DFT results

Q: What does MACE-MPA-0 (machine-learned potential) give for OsRuAs₄ (110) (P2/m, No. 10) (5.3 Å thick)?
A: The E_surf is 0.99 J/m².

Q: What does SevenNet-0 (machine-learned potential) give for ZnSnO₃ (100) (C2/m, No. 12) (19.0 Å thick)?
A: The E_surf is 0.56 J/m².

Task: estimate the r2SCAN+D3(BJ) result for GaAl₂AsSb₂ (100) (Imm2, No. 44) (8.5 Å thick) (remark: doubtful: it includes the strain energy of another functional's geometry).
Answer: E_surf 0.76 J/m²

Q: What does optB88-vdW give for SrPd₂Ge₂ (100) (I4/mmm, No. 139) (6.6 Å thick) (remark: doubtful: it includes the strain energy of another functional's geometry)?
A: The E_surf is 1.08 J/m².

Task: estimate the DFT (LDA) result for the (110) surface of HfNbC2 (P4/mmm) (9.1 Å film) (remark: doubtful: it includes the strain energy of another functional's geometry).
Answer: E_surf 1.86 J/m²

Q: What does DFT-PBE give for AlGa₅As₆ (010) (Cm, No. 8) (18.3 Å thick)?
A: The E_surf is 0.57 J/m².

Q: What does DFT-PBEsol give for MnFe₂Ni₃ (110) (Pmmm, No. 47) (4.0 Å thick)?
A: The E_surf is 2.39 J/m².

Q: What does DFT (LDA) give for the (11-20) surface of ScIn2GaN4 (R-3m) (6.4 Å film) (remark: doubtful: it includes the strain energy of another functional's geometry)?
A: The E_surf is 1.89 J/m².

Task: estimate the DFT-PBEsol result for Al₂Ru (110) (Fm-3m, No. 225) (8.2 Å thick) (remark: doubtful: it includes the strain energy of another functional's geometry).
Answer: E_surf 1.68 J/m²

Task: estimate the DFT-PBE result for BaSnS₂ (010) (P2₁/c, No. 14) (12.5 Å thick).
Answer: E_surf 0.19 J/m²

Q: What does SevenNet-l3i5 (machine-learned potential) give for Ni₃Sn₂Sb₂ (001) (C2/m, No. 12) (15.1 Å thick)?
A: The E_surf is 0.53 J/m².

Task: estimate the PET-MAD-S 1.6 (machine-learned potential) result for ScTaC₂ (11-20) (R-3m, No. 166) (6.3 Å thick).
Answer: E_surf 3.15 J/m²

Q: What does DFT-PBEsol give for Ti₂NbCN₂ (10-10) (P-3m1, No. 164) (7.9 Å thick) (remark: doubtful: it includes the strain energy of another functional's geometry)?
A: The E_surf is 2.87 J/m².

Q: What does DFT-PBE give for TiPdSi₂ (100) (Pmn2₁, No. 31) (5.9 Å thick)?
A: The E_surf is 1.17 J/m².

Q: What does vdW-DF2 give for LaNiBN (001) (P4/nmm, No. 129) (22.1 Å thick) (remark: doubtful: it includes the strain energy of another functional's geometry)?
A: The E_surf is 0.82 J/m².

Task: estimate the r2SCAN+D3(BJ) result for the (11-20) surface of CdS (P63/mmc) (7.6 Å film) (remark: doubtful: it includes the strain energy of another functional's geometry).
Answer: E_surf 0.58 J/m²

Task: estimate the DFT-PBE result for FePtNi₂ (110) (Pmmm, No. 47) (8.5 Å thick).
Answer: E_surf 1.70 J/m²

Q: What does DFT (LDA) give for YTeF (100) (P4/nmm, No. 129) (10.1 Å thick) (remark: doubtful: it includes the strain energy of another functional's geometry)?
A: The E_surf is 1.04 J/m².

Q: What does DFT-r2SCAN give for the (11-20) surface of Zr2N2S (P63/mmc) (5.4 Å film) (remark: doubtful: it includes the strain energy of another functional's geometry)?
A: The E_surf is 1.50 J/m².

Q: What does DFT (LDA) give for Ga₄AlP₂As₃ (11-20) (R3m, No. 160) (3.9 Å thick)?
A: The E_surf is 0.72 J/m².

Task: estimate the WC result for AgAuS (100) (Cmcm, No. 63) (8.9 Å thick) (remark: doubtful: it includes the strain energy of another functional's geometry).
Answer: E_surf 0.18 J/m²

Task: estimate the r2SCAN+D3(BJ) result for Ba₃Al₃SiGe₂ (10-10) (R32, No. 155) (4.4 Å thick) (remark: doubtful: it includes the strain energy of another functional's geometry).
Answer: E_surf 0.83 J/m²

Task: estimate the DFT (LDA) result for fluorite-type CoSi₂ (111) (Fm-3m, No. 225) (6.1 Å thick) (remark: doubtful: it includes the strain energy of another functional's geometry).
Answer: E_surf 1.72 J/m²

Task: estimate the DFT (LDA) result for CrMnAs₂ (010) (Pmc2₁, No. 26) (6.1 Å thick) (remark: doubtful: it includes the strain energy of another functional's geometry).
Answer: E_surf 2.47 J/m²

Q: What does DFT-r2SCAN give for the (11-20) surface of AlTaCSi (R3m) (6.1 Å film) (remark: doubtful: it includes the strain energy of another functional's geometry)?
A: The E_surf is 1.85 J/m².

Q: What does vdW-DF-cx give for ScAlN₂ (11-20) (R3m, No. 160) (6.5 Å thick) (remark: doubtful: it includes the strain energy of another functional's geometry)?
A: The E_surf is 1.86 J/m².

Task: estimate the DFT-r2SCAN result for In₄AlPAs₄ (11-20) (R3m, No. 160) (6.4 Å thick) (remark: doubtful: it includes the strain energy of another functional's geometry).
Answer: E_surf 0.67 J/m²

Q: What does DFT-PBEsol give for FeNiP₄ (110) (P2/m, No. 10) (10.0 Å thick) (remark: doubtful)?
A: The E_surf is 1.05 J/m².

Q: What does DFT (LDA) give for Zn₄S₃Se (010) (Cm, No. 8) (9.6 Å thick) (remark: doubtful: it includes the strain energy of another functional's geometry)?
A: The E_surf is 0.55 J/m².

Task: estimate the DFT-PBE result for CdZnSSe (11-20) (R3m, No. 160) (4.1 Å thick).
Answer: E_surf 0.17 J/m²

Q: What does MACE-MPA-0+D3(BJ) (machine-learned potential) give for CaCdGeP₂ (11-20) (P6₃mc, No. 186) (7.9 Å thick)?
A: The E_surf is 0.76 J/m².

Q: What does DFT-PBE give for Cu₂NiSn (001) (Cmcm, No. 63) (6.5 Å thick)?
A: The E_surf is 1.01 J/m².